| formula | symmetry | theory | result |
|---|---|---|---|
| MgY7 | Fm-3m | r²SCAN | reflectivity at 450 nm 51 %; reflectivity at 550 nm 56 %; reflectivity at 633 nm 63 %; reflectivity at 650 nm 64 % |
| In2S3 | P21/m | r2SCAN + SOC | magnitude of the valence-band spin splitting 0.00 meV; spin-splitting parameter α of the valence band 0.00 eV Å; SOC-induced conduction-band spin splitting 0.00 meV; spin-splitting coefficient α_CB 0.00 eV Å |
| AgMg2Y2 | I4/mmm | r²SCAN | reflectivity at 450 nm 54 %; reflectivity at 550 nm 64 %; reflectivity at 633 nm 62 %; reflectivity at 650 nm 63 % |
| Ag2Ba2SeSF2 | P4mm | r²SCAN | m_e* in the ab plane 0.36 m0; electron effective mass along c 0.49 m0 |
| AlPt12Mg3 | P4/mmm | r²SCAN | V/N 15.0 A^3/atom |
| SnTiZr | P4/nmm | r²SCAN | formation energy from the elements -0.53 eV atom⁻¹ |
| NpKF8 | P4/nmm | r²SCAN | minimum Np–F interatomic distance 2.06 Å; minimum K–F interatomic distance 2.82 Å |
| AgK5Sb2 | R-3m | r2SCAN+rVV10 | m_e* in the ab plane 0.24 m0; electron effective mass along c 0.19 m0 |